Simulation summary

## amorphous InGaZnO4, Ga atom (bonded to 4 O; 2.85 Å from the defect) at an O vacancy holding one H (charge +1; as H on metal; the missing O was bonded to 2 In and 1 Zn; nearest metals In at 2.1 Å, In at 2.1 Å, Zn at 2.3 Å, Ga at 2.9 Å and Zn at 3.1 Å)
r2SCAN meta-GGA results
remark: such values missed their lab check; a learned potential made the glass; the structure isn't a minimum in HSE06
⁷¹Ga quadrupolar coupling constant C_Q: -12.9 MHz
EFG asymmetry parameter η: 0.66